DFT results

r2SCAN run on tetragonal Sn4InMg5 [P4/mmm, no. 123] (remark: elastically unstable) finished: stiffness coefficient c11 = 33.1 GPa, stiffness coefficient c12 = 64.5 GPa, stiffness coefficient c13 = 48.5 GPa, stiffness coefficient c33 = 51.7 GPa, stiffness coefficient c44 = 9.2 GPa, stiffness coefficient c66 = 13.4 GPa